VCuAl2 (P4/mmm); PET-OMAD-S (machine-learned potential); minimum optical phonon frequency ω_min at the Γ point (imaginary modes negative): 172.9 cm-1
MgCd3S2Te2 (R3m, rhombohedral); PET-OMAD-S (machine-learned potential); elastic modulus C44: 12.35 GPa; VRH Poisson's ratio: 0.360; longitudinal sound velocity vl (polycrystalline): 3.671 km s⁻¹; polycrystalline shear wave velocity: 1.718 km s⁻¹; Debye temperature ΘD from the average sound velocity: 187.8 K
Al2In2NP3 (Amm2, orthorhombic), -4.5% biaxial strain in the (001) plane; MACE-MPA-0+D3(BJ) (machine-learned potential) (remark: without LO-TO splitting); highest phonon wavenumber at q = 0 (without LO–TO splitting): 609 cm-1
Al2TeSe (P-6m2); HSE06+D3; theoretical bandgap: 1.72 eV